{"formula": "CuMg₂Rh₂Sc₅", "sg": "P4/mbm", "xc": "r²SCAN", "Vzz at the Cu nucleus [×10²¹ V/m²]": -0.44, "quadrupole asymmetry parameter for copper": 0.00, "magnitude of e²qQ/h at the Cu site [MHz]": 2.34, "Cu NQR frequency ν_NQR (highest line) [MHz]": 1.17}
{"formula": "K₄O₃Sn", "sg": "Pbca", "xc": "r²SCAN", "Vzz at the Sn nucleus [×10²¹ V/m²]": -16.6, "quadrupole asymmetry parameter for tin": 0.04}
{"formula": "Ag₂F₆In", "sg": "P4₂/mnm", "xc": "r²SCAN", "Vzz at the Ag nucleus [×10²¹ V/m²]": 10.9, "quadrupole asymmetry parameter for silver": 0.13, "Vzz at the In nucleus [×10²¹ V/m²]": 6.63, "quadrupole asymmetry parameter for indium": 0.77, "magnitude of e²qQ/h at the In site [MHz]": 124, "In NQR frequency ν_NQR (highest line) [MHz]": 19.6}
{"formula": "IrRh₂Te₆", "sg": "C2/m", "xc": "r²SCAN", "Vzz at the Rh nucleus [×10²¹ V/m²]": -3.11, "quadrupole asymmetry parameter for rhodium": 0.75}
{"formula": "NaSnVCl6", "sg": "P-31c", "xc": "r2SCAN+U+rVV10", "Vzz at the V nucleus [×10²¹ V/m²]": 7.29, "quadrupole asymmetry parameter for vanadium": 0.00, "magnitude of e²qQ/h at the V site [MHz]": 9.17, "V NQR frequency ν_NQR (highest line) [MHz]": 1.96, "Vzz at the Cl nucleus [×10²¹ V/m²]": 11.0, "quadrupole asymmetry parameter for chlorine": 0.43}
{"formula": "Ag₃BaS₃", "sg": "P6₃/m", "xc": "r2SCAN+rVV10", "Vzz at the S nucleus [×10²¹ V/m²]": -6.34, "quadrupole asymmetry parameter for sulfur": 0.61, "magnitude of e²qQ/h at the S site [MHz]": 10.6, "S NQR frequency ν_NQR (highest line) [MHz]": 5.63}
{"formula": "MgNiY₂", "sg": "P4/mmm", "xc": "r²SCAN", "Vzz at the Y nucleus [×10²¹ V/m²]": 1.72, "quadrupole asymmetry parameter for yttrium": 0.00, "Vzz at the Mg nucleus [×10²¹ V/m²]": -0.18, "quadrupole asymmetry parameter for magnesium": 0.00, "magnitude of e²qQ/h at the Mg site [MHz]": 0.885, "Mg NQR frequency ν_NQR (highest line) [MHz]": 0.266}
{"formula": "NaYTiO4", "sg": "Pbcm", "xc": "r²SCAN", "Vzz at the Ti nucleus [×10²¹ V/m²]": -1.30, "quadrupole asymmetry parameter for titanium": 0.83, "magnitude of e²qQ/h at the Ti site [MHz]": 7.74, "Ti NQR frequency ν_NQR (highest line) [MHz]": 1.54}